Computed values

Q: What does PBE give for As2Co2NiP (Cmc21)?
A: The formation energy is -0.40 eV per atom.